formula  symmetry  system  functional  result
TaSi<sub>2</sub>CGe<sub>2</sub>  P3m1, #156  -4.5% biaxial strain in the (0001) plane, other dimensions held  DFT-PBE  DOS within ~0.4 eV of E<sub>F</sub> 0.364 states/eV per atom; strain-induced change in total energy 51.29 meV/atom; average in-plane stress (σ<sub>xx</sub> + σ<sub>yy</sub>)/2 (tensile > 0) -10.66 GPa
ordered Hf<sub>0.5</sub>Zr<sub>0.5</sub>O<sub>2</sub>  P-4m2, #115  -  DFT-PBE  average volume per atom 11.4 Å3/atom
Li<sub>4</sub>Tl<sub>3</sub>NaS<sub>4</sub>  P-43m, #215  -  DFT (LDA)  CBM effective mass 0.54 m0
Sn<sub>3</sub>CdTe<sub>4</sub>  Pm-3m, #221  -  DFT-PBE  formation enthalpy -0.29 eV/atom
Zr2TiSnS8  C2/c  -  r2SCAN+rVV10  orientationally averaged effective hole mass (harmonic average) 0.354 m0
ordered W<sub>0.5</sub>Mo<sub>0.5</sub>Se<sub>2</sub>  -  isolated sheet, +1.5% uniaxial strain along a shortest lattice vector  DFT-PBEsol  lateral strain ε<sub>lat</sub> (in-plane) -0.290 %
KAg2PS4  I-42m  +2% biaxial strain in the (100) plane  GLLB-SC  orientationally averaged effective hole mass (harmonic average) 0.676 m0
Pb<sub>8</sub>MgAu  C222, #21  -  DFT-PBE  average volume per atom 30.8 Å3/atom